DFT results

According to LDA, a neutral Ga vacancy (site 1 of 3) in Y2Ir3PdGa4 in P-4m2 (30-atom cell, from the pure elements) (remark: doubtful: it includes the strain energy of another functional's geometry) has a formation energy of 1.75 eV.

According to r²SCAN+D3(BJ), a neutral S monovacancy (site 4 of 4) in ZrSSe in P3m1 (36-atom host supercell, chemical potentials taken from the elemental phases) has a formation energy of 3.78 eV.

At the PET-OMAD-S (machine-learned potential) level, a neutral La-on-Zn antisite (4-fold site) in LaZn₃Si in I4mm (25-atom host supercell, chemical potentials taken from the elemental phases) shows a formation energy of 1.15 eV.

At the MACE-MPA-0 (machine-learned potential) level, a neutral S interstitial in Hf3ZrS5Te3 in P3m1 (48-atom cell, from the pure elements) (remark: doubtful: it includes the strain energy of another functional's geometry) shows a formation energy of 1.48 eV.

At the SOGGA level, a neutral Bi-on-Ni antisite (12-fold site) in Ni₅GaBi in P4/mmm (28-atom host supercell, chemical potentials taken from the elemental phases) shows a formation energy of 3.28 eV.

According to r²SCAN+rVV10, a neutral Sb interstitial in B₆P₂AsSb₃ in P3m1 (48-atom host supercell, chemical potentials taken from the elemental phases) has a formation energy of 7.28 eV.

At the r²SCAN+D3(BJ) level, a neutral Se vacancy (site 1 of 5) in Ga7AlSe5S3 in P3m1 (48-atom cell, from the pure elements) shows a formation energy of 3.56 eV.

According to PET-MAD-S 1.6 (machine-learned potential), a neutral Sc monovacancy (13-fold site) in Sc₃Pd₂Ge₄ in C2/m (27-atom host supercell, chemical potentials taken from the elemental phases) has a formation energy of 2.98 eV.

At the HSE06+D3(BJ) level, a neutral Se monovacancy (site 5 of 5) in ZrTa₂Pt₂Se₁₀ in P-3m1 (45-atom host supercell, chemical potentials taken from the elemental phases) (remark: doubtful: it includes the strain energy of another functional's geometry) shows a formation energy of 2.50 eV.

At the HSE06 level, a neutral Ga-on-Ag antisite in La₂AgGa₂ in C2/m (30-atom host supercell, chemical potentials taken from the elemental phases) (remark: doubtful: it includes the strain energy of another functional's geometry) shows a formation energy of -0.81 eV.

According to MACE-MPA-0 (machine-learned potential), a neutral In monovacancy in Ti₂InS in R3m (28-atom host supercell, chemical potentials taken from the elemental phases) has a formation energy of 1.93 eV.

According to SG4, a neutral H interstitial in Ti3Nb2 in I4/mmm (25-atom cell, Nb-rich) (remark: doubtful: it includes the strain energy of another functional's geometry) has a formation energy of -0.64 eV.